Calculated properties

## aqueous conversion of [In(H3SiO4)2(H2O)5]⁺ (pentagonal bipyramidal, singlet, ligand bound by 2 O, protonated at O ×6) to [In(H3SiO4)2(H2O)4]⁺ (octahedral, singlet, ligand bound by 2 O, protonated at O ×6), balanced by liquid water; ligand, in any protonation state: silicate
PBE0-D3(BJ)/SMD//B3LYP-D4 with no outer waters results
remark: not checked against measurements
standard free energy change ΔG° at 25 °C: -27.5 kJ/mol

## aqueous conversion of [Sr(HSO4)(H2O)7]⁺ (square antiprismatic, singlet, ligand bound by 1 sulfuryl O, protonated at sulfuryl O) to [Sr(HSO4)(H2O)6]⁺ (dodecahedral, singlet, ligand bound by 2 sulfuryl O, protonated at sulfuryl O), balanced by liquid water; ligand, in any protonation state: sulfate
PBE0-D3(BJ)/SMD//B3LYP-D4 with no outer waters results
remark: not checked against measurements
standard free energy change ΔG° at 25 °C: 3.7 kJ/mol

## aqueous conversion of [RuO(SO4)(H2O)4] (octahedral, triplet, ligand bound by 1 sulfuryl O) to [Ru(SO4)(OH)2(H2O)3] (octahedral, singlet, ligand bound by 1 sulfuryl O), balanced by liquid water; ligand, in any protonation state: sulfate
LC-ωPBE-D3(BJ)/SMD//B3LYP-D4 with no outer waters results
remark: not checked against measurements
standard free energy change ΔG° at 25 °C: 33.4 kJ/mol

## aqueous conversion of [As(C3H3O4)2(OH)4]⁻ (octahedral, singlet, ligand bound by 2 carboxyl O, protonated at carboxyl O ×2) to [As(C3H2O4)(C3H3O4)(OH)3]⁻ (octahedral, singlet, ligand bound by 3 carboxyl O, protonated at carboxyl O), balanced by liquid water; ligand, in any protonation state: malonate
r²SCAN-D4/SMD//B3LYP-D4 with no outer waters results
remark: not checked against measurements
standard free energy change ΔG° at 25 °C: -17.8 kJ/mol

## aqueous conversion of [In(C5H8NO2)(H2O)4]²⁺ (octahedral, singlet, ligand bound by 1 amine N and 1 carboxyl O) to [In(C5H9NO2)(OH)(H2O)5]²⁺ (pentagonal bipyramidal, singlet, ligand bound by 1 carboxyl O, protonated at amine N), balanced by liquid water; ligand, in any protonation state: L-prolinate
LC-ωPBE-D3(BJ)/SMD//B3LYP-D4 with no outer waters results
remark: not checked against measurements
standard free energy change ΔG° at 25 °C: 34.9 kJ/mol

## the aqueous conversion of [Ti(C6H4O2)2(OH)(H2O)]⁻ (octahedral, singlet, ligand bound by 4 phenolic O) to [Ti(C6H4O2)(C6H5O2)(OH)2(H2O)]⁻ (octahedral, singlet, ligand bound by 3 phenolic O, protonated at phenolic O), balanced by liquid water; ligand, in any protonation state: catecholate
ωB97M-V/SMD//B3LYP-D4 with 12 explicit outer waters and a learned potential's vibrations results
remark: not checked against measurements; unsure by about 10 kJ/mol
standard free energy change ΔG° at 25 °C: 11.0 kJ/mol

## the aqueous conversion of [Pt(C10H12N2O8)]²⁻ (square planar, singlet, ligand bound by 2 amine N and 2 carboxyl O) to [Pt(C10H12N2O8)(H2O)]²⁻ (square planar, singlet, ligand bound by 2 amine N and 1 carboxyl O), balanced by liquid water; ligand, in any protonation state: ethylenediaminetetraacetate
PBE0-D3(BJ)/SMD//B3LYP-D4 with no outer waters results
remark: not checked against measurements
standard free energy change ΔG° at 25 °C: 23.2 kJ/mol

## aqueous conversion of [NbO(C2H4NO2)(C2H5NO2)(OH)2] (distorted octahedral, singlet, ligand bound by 1 amine N and 2 carboxyl O, protonated at amine N) to [NbO(C2H4NO2)2(OH)] (octahedral, singlet, ligand bound by 2 amine N and 2 carboxyl O), balanced by liquid water; ligand, in any protonation state: glycinate
ωB97M-V/SMD//B3LYP-D4 with no outer waters results
remark: not checked against measurements
standard free energy change ΔG° at 25 °C: 6.2 kJ/mol

## the aqueous conversion of [Cr(C2H7NO)(C2H8NO)(OH)(H2O)2]³⁺ (octahedral, quartet, ligand bound by 2 alcohol OH and 1 amine N, protonated at amine N and coordinated alcohol O ×2) to [Cr(C2H7NO)2(H2O)4]³⁺ (octahedral, quartet, ligand bound by 2 amine N, protonated at alcohol O ×2), balanced by liquid water; ligand, in any protonation state: ethanolamine
ωB97M-V/SMD//B3LYP-D4 with no outer waters results
remark: not checked against measurements
standard free energy change ΔG° at 25 °C: 26.6 kJ/mol

## aqueous conversion of [Hf(C2H5O2)(OH)(H2O)6]²⁺ (dodecahedral, singlet, ligand bound by 1 alcohol O, protonated at alcohol O) to [Hf(C2H5O2)(OH)(H2O)5]²⁺ (pentagonal bipyramidal, singlet, ligand bound by 1 alcohol O, protonated at alcohol O), balanced by liquid water; ligand, in any protonation state: ethylene glycol
PBE0-D3(BJ)/SMD//B3LYP-D4 with no outer waters results
remark: not checked against measurements
standard free energy change ΔG° at 25 °C: -14.0 kJ/mol

## the aqueous conversion of [Ca(NH2OH)(OH)(H2O)6]⁺ (dodecahedral, singlet, ligand bound by 1 amine N, protonated at O on N) to [Ca(NH2OH)(OH)(H2O)4]⁺ (octahedral, singlet, ligand bound by 1 amine N, protonated at O on N), balanced by liquid water; ligand, in any protonation state: hydroxylamine
ωB97M-V/SMD//B3LYP-D4 with no outer waters results
remark: not checked against measurements
standard free energy change ΔG° at 25 °C: -8.2 kJ/mol

## the aqueous conversion of [MoO3(C6H5O3)(OH)]²⁻ (distorted octahedral, singlet, ligand bound by 1 carbonyl O and 1 phenolic O) to [MoO3(C6H5O3)(OH)(H2O)]²⁻ (octahedral, singlet, ligand bound by 1 phenolic O), balanced by liquid water; ligand, in any protonation state: maltolate
ωB97M-V/SMD//B3LYP-D4 with no outer waters results
remark: not checked against measurements
standard free energy change ΔG° at 25 °C: 17.3 kJ/mol

## aqueous conversion of [La(C2H4NO2)2(H2O)5]⁺ (capped square antiprismatic, singlet, ligand bound by 2 amine N and 2 carboxyl O) to [La(C2H4NO2)2(H2O)4]⁺ (dodecahedral, singlet, ligand bound by 2 amine N and 2 carboxyl O), balanced by liquid water; ligand, in any protonation state: glycinate
PBE0-D3(BJ)/SMD//B3LYP-D4 with no outer waters results
remark: not checked against measurements
standard free energy change ΔG° at 25 °C: -4.4 kJ/mol

## the aqueous conversion of [Cd(C2H3O2)(OH)(H2O)3] (distorted trigonal bipyramidal, singlet, ligand bound by 1 carboxyl O) to [Cd(C2H3O2)(OH)(H2O)] (tetrahedral, singlet, ligand bound by 2 carboxyl O), balanced by liquid water; ligand, in any protonation state: acetate
ωB97M-V/SMD//B3LYP-D4 with no outer waters results
remark: not checked against measurements
standard free energy change ΔG° at 25 °C: -0.6 kJ/mol

## aqueous conversion of [TiCl2(OH)3(H2O)]²⁻ (distorted octahedral, doublet) to [TiCl2(OH)3]²⁻ (trigonal bipyramidal, doublet), water gained or lost referenced to the liquid
PBE0-D3(BJ)/SMD//B3LYP-D4 with no outer waters results
remark: not checked against measurements
standard free energy change ΔG° at 25 °C: -15.0 kJ/mol

## aqueous conversion of [Au(C2H3O2)2(H2O)2]⁺ (square planar, singlet, ligand bound by 2 carboxyl O) to [Au(C2H3O2)(C2H4O2)(OH)(H2O)]⁺ (square planar, singlet, ligand bound by 2 carboxyl O, protonated at carboxyl O), balanced by liquid water; ligand, in any protonation state: acetate
ωB97M-V/SMD//B3LYP-D4 with 12 explicit outer waters and a learned potential's vibrations results
remark: not checked against measurements; unsure by about 10 kJ/mol
standard free energy change ΔG° at 25 °C: 19.0 kJ/mol

## aqueous conversion of [MoO(C2H4NO2)(OH)2(H2O)] (distorted octahedral, doublet, ligand bound by 1 amine N and 1 carboxyl O) to [MoO(C2H5NO2)(OH)3] (trigonal bipyramidal, doublet, ligand bound by 1 carboxyl O, protonated at amine N), balanced by liquid water; ligand, in any protonation state: glycinate
r²SCAN-D4/SMD//B3LYP-D4 with no outer waters results
remark: not checked against measurements
standard free energy change ΔG° at 25 °C: -5.4 kJ/mol

## aqueous conversion of [Ga(C5H7NO4)(H2O)3]⁺ (octahedral, singlet, ligand bound by 1 amine N and 2 carboxyl O) to [Ga(C5H8NO4)(OH)(H2O)3]⁺ (octahedral, singlet, ligand bound by 1 amine N and 1 carboxyl O, protonated at carboxyl O), balanced by liquid water; ligand, in any protonation state: L-glutamate
LC-ωPBE-D3(BJ)/SMD//B3LYP-D4 with no outer waters results
remark: not checked against measurements
standard free energy change ΔG° at 25 °C: 8.3 kJ/mol

## the aqueous conversion of [Pb(C6H6O7)(H2O)5] (distorted pentagonal pyramidal, singlet, ligand bound by 1 carboxyl O, protonated at alcohol O and carboxyl O) to [Pb(C6H6O7)] (trigonal pyramidal, singlet, ligand bound by 1 alcohol OH and 2 carboxyl O, protonated at carboxyl O and coordinated alcohol O), balanced by liquid water; ligand, in any protonation state: citrate
ωB97M-V/SMD//B3LYP-D4 with no outer waters results
remark: not checked against measurements
standard free energy change ΔG° at 25 °C: -24.9 kJ/mol

## aqueous conversion of [Ce(C2H4NO2)2(OH)(H2O)3] (dodecahedral, doublet, ligand bound by 2 amine N and 2 carboxyl O) to [Ce(C2H4NO2)2(OH)(H2O)2] (pentagonal bipyramidal, doublet, ligand bound by 2 amine N and 2 carboxyl O), balanced by liquid water; ligand, in any protonation state: glycinate
r²SCAN-D4/SMD//B3LYP-D4 with no outer waters results
remark: not checked against measurements; Ce's f orbital was held fixed, which can move it by several kJ/mol
standard free energy change ΔG° at 25 °C: -2.0 kJ/mol

## aqueous conversion of [La(H2PO4)2(H2O)7]⁺ (tricapped trigonal prismatic, singlet, ligand bound by 2 phosphoryl O, protonated at phosphoryl O ×4) to [La(H2PO4)2(H2O)6]⁺ (square antiprismatic, singlet, ligand bound by 2 phosphoryl O, protonated at phosphoryl O ×4), balanced by liquid water; ligand, in any protonation state: phosphate
ωB97M-V/SMD//B3LYP-D4 with no outer waters results
remark: not checked against measurements
standard free energy change ΔG° at 25 °C: -6.3 kJ/mol

## aqueous conversion of [Ru(H2PO4)(OH)3(H2O)2] (octahedral, triplet, ligand bound by 1 phosphoryl O, protonated at phosphoryl O ×2) to [Ru(H2PO4)(OH)3(H2O)] (trigonal bipyramidal, singlet, ligand bound by 1 phosphoryl O, protonated at phosphoryl O ×2), balanced by liquid water; ligand, in any protonation state: phosphate
r²SCAN-D4/SMD//B3LYP-D4 with no outer waters results
remark: not checked against measurements
standard free energy change ΔG° at 25 °C: 19.9 kJ/mol

## aqueous conversion of [Co(C3H4N2)(H2O)5]³⁺ (octahedral, singlet, ligand bound by 1 ring N, protonated at ring N) to [Co(C3H4N2)(H2O)5]³⁺ (octahedral, quintet, ligand bound by 1 ring N, protonated at ring N), ligand, in any protonation state: imidazole
ωB97M-V/SMD//B3LYP-D4 with no outer waters results
remark: not checked against measurements; a species may have a lower form
standard free energy change ΔG° at 25 °C: -14.9 kJ/mol

## aqueous conversion of [Sc(HSO4)(H2O)6]²⁺ (capped octahedral, singlet, ligand bound by 1 sulfuryl O, protonated at sulfuryl O) to [Sc(HSO4)(H2O)5]²⁺ (pentagonal bipyramidal, singlet, ligand bound by 2 sulfuryl O, protonated at sulfuryl O), balanced by liquid water; ligand, in any protonation state: sulfate
PBE0-D3(BJ)/SMD//B3LYP-D4 with no outer waters results
remark: not checked against measurements
standard free energy change ΔG° at 25 °C: 5.4 kJ/mol

## the aqueous conversion of [CuBr2]⁻ (linear, singlet) to [CuBr2(H2O)]⁻ (trigonal planar, singlet), balanced by liquid water
ωB97M-V/SMD//B3LYP-D4 with 12 explicit outer waters and a learned potential's vibrations results
remark: not checked against measurements; unsure by about 10 kJ/mol
standard free energy change ΔG° at 25 °C: 2.0 kJ/mol

## the aqueous conversion of [Ti(H3SiO4)2(OH)3(H2O)]⁻ (octahedral, singlet, ligand bound by 2 O, protonated at O ×6) to [Ti(H3SiO4)2(OH)3]⁻ (trigonal bipyramidal, singlet, ligand bound by 2 O, protonated at O ×6), balanced by liquid water; ligand, in any protonation state: silicate
PBE0-D3(BJ)/SMD//B3LYP-D4 with no outer waters results
remark: not checked against measurements
standard free energy change ΔG° at 25 °C: -12.1 kJ/mol

## aqueous conversion of [Pt(C3H2O4)(OH)2(H2O)2] (octahedral, singlet, ligand bound by 2 carboxyl O) to [Pt(C3H3O4)(OH)3(H2O)2] (octahedral, singlet, ligand bound by 1 carboxyl O, protonated at carboxyl O), balanced by liquid water; ligand, in any protonation state: malonate
ωB97M-V/SMD//B3LYP-D4 with 12 explicit outer waters and a learned potential's vibrations results
remark: not checked against measurements; unsure by about 10 kJ/mol
standard free energy change ΔG° at 25 °C: 31.0 kJ/mol

## the aqueous conversion of [MoO2(C4H4O5)(OH)(H2O)]⁻ (distorted octahedral, singlet, ligand bound by 1 alcohol O and 1 carboxyl O, protonated at carboxyl O) to [MoO2(C4H4O5)(OH)]⁻ (octahedral, singlet, ligand bound by 1 alcohol O and 2 carboxyl O, protonated at carboxyl O), balanced by liquid water; ligand, in any protonation state: L-malate
ωB97M-V/SMD//B3LYP-D4 with no outer waters results
remark: not checked against measurements
standard free energy change ΔG° at 25 °C: -8.4 kJ/mol

## aqueous conversion of [Co(SO4)2(H2O)4]⁻ (octahedral, singlet, ligand bound by 2 sulfuryl O) to [Co(SO4)2(H2O)3]⁻ (octahedral, singlet, ligand bound by 3 sulfuryl O), balanced by liquid water; ligand, in any protonation state: sulfate
LC-ωPBE-D3(BJ)/SMD//B3LYP-D4 with no outer waters results
remark: not checked against measurements
standard free energy change ΔG° at 25 °C: 0.4 kJ/mol

## the aqueous conversion of [Ti(NH3)(H2O)6]⁴⁺ (capped trigonal prismatic, singlet) to [Ti(NH3)(H2O)7]⁴⁺ (square antiprismatic, singlet), balanced by liquid water
ωB97M-V/SMD//B3LYP-D4 with 12 explicit outer waters and a learned potential's vibrations results
remark: not checked against measurements; unsure by about 10 kJ/mol
standard free energy change ΔG° at 25 °C: 22.0 kJ/mol

## the aqueous conversion of [Pb(C2H3N3)2(H2O)3]²⁺ (roughly square pyramidal, singlet, ligand bound by 2 ring N, protonated at ring N ×2) to [Pb(C2H3N3)2(H2O)]²⁺ (trigonal pyramidal, singlet, ligand bound by 2 ring N, protonated at ring N ×2), balanced by liquid water; ligand, in any protonation state: 1,2,4-triazole
r²SCAN-D4/SMD//B3LYP-D4 with no outer waters results
remark: not checked against measurements
standard free energy change ΔG° at 25 °C: 1.6 kJ/mol

## aqueous conversion of [Cu(C6H12NO4)(H2O)2]⁺ (distorted octahedral, doublet, ligand bound by 2 alcohol OH, 1 amine N and 1 carboxyl O, protonated at coordinated alcohol O ×2) to [Cu(C6H12NO4)(H2O)]⁺ (square pyramidal, doublet, ligand bound by 2 alcohol OH, 1 amine N and 1 carboxyl O, protonated at coordinated alcohol O ×2), balanced by liquid water; ligand, in any protonation state: bicinate
ωB97M-V/SMD//B3LYP-D4 with no outer waters results
remark: not checked against measurements
standard free energy change ΔG° at 25 °C: 3.1 kJ/mol